Calculated properties

formula	space group	system	functional	remark	formation enthalpy [eV]
Cd3InAlO6	R3m	neutral O vacancy (site 6 of 6), 33-atom cell, from the pure elements	SevenNet-l3i5 (machine-learned potential)	-	3.64
ordered In₀.₂₅Al₀.₇₅As₀.₂₅Sb₀.₇₅	Pm, #6	neutral antimony vacancy (next to 2 Al and 2 In), relative to the pure elements, supercell of 32 atoms	DFT (LDA)	doubtful: it includes the strain energy of another functional's geometry	2.49
Ti₂GaC	R3̄m, #166	neutral titanium-on-gallium antisite defect, relative to the pure elements, supercell of 28 atoms	SevenNet-l3i5 (machine-learned potential)	-	1.20
TlIO₄	I4₁/a, #88	neutral oxygen vacancy, relative to the pure elements, supercell of 24 atoms	DFT-PBEsol	-	-0.26
LaYO3	P-6m2	neutral O vacancy, 30-atom cell, from the pure elements	DFT-PBEsol	-	5.99
MgIn2Po4	I-4	neutral Po-on-Mg antisite, 35-atom cell, from the pure elements	DFT-HSE06	doubtful: it includes the strain energy of another functional's geometry	3.43
Ca₂Cu₃InGa₄	P4̄m2, #115	neutral gallium-on-calcium antisite defect, relative to the pure elements, supercell of 30 atoms	PET-MAD-S 1.6 (machine-learned potential)	-	2.27
ordered Zr₂CSi₀.₅Sn₀.₅	P6̄m2, #187	neutral carbon vacancy, relative to the pure elements, supercell of 32 atoms	DFT-r2SCAN	-	3.33
Ti6FeIn2	P-62m	neutral Fe-on-In antisite, 27-atom cell, from the pure elements	TM	doubtful: it includes the strain energy of another functional's geometry	1.20
TaWSe₂Te₂	P3m1, #156	neutral tantalum vacancy (next to 3 Se and 3 Te), relative to the pure elements, supercell of 36 atoms	optB88-vdW	doubtful: it includes the strain energy of another functional's geometry	2.35
LaBSiO5	P31	neutral Si interstitial, 24-atom cell, from the pure elements	LAK	doubtful: it includes the strain energy of another functional's geometry	6.29
ScRhNi₄	F4̄3m, #216	neutral rhodium vacancy, relative to the pure elements, supercell of 24 atoms	DFT (LDA)	doubtful: it includes the strain energy of another functional's geometry	1.61
ordered GeS₀.₂₅Se₀.₂₅Te₀.₅	R3m, #160	neutral germanium-on-sulfur antisite defect, relative to the pure elements, supercell of 32 atoms	r2SCAN+rVV10	doubtful: it includes the strain energy of another functional's geometry	1.68
Ba₂FeTaO₆	Fm3̄m, #225	neutral iron vacancy, relative to the pure elements, supercell of 40 atoms	MS-B86bl	not the ground state; doubtful: it includes the strain energy of another functional's geometry	6.79
ScSb₅Se₃Te₆	P1, #1	neutral scandium-on-antimony antisite defect (site 2 of 5), relative to the pure elements, supercell of 30 atoms	DFT (LDA)	doubtful: it includes the strain energy of another functional's geometry	-2.90
Nb₂RuPd₅	Pbam, #55	neutral palladium vacancy (site 2 of 3), relative to the pure elements, supercell of 32 atoms	r2SCAN-L	doubtful: it includes the strain energy of another functional's geometry	1.86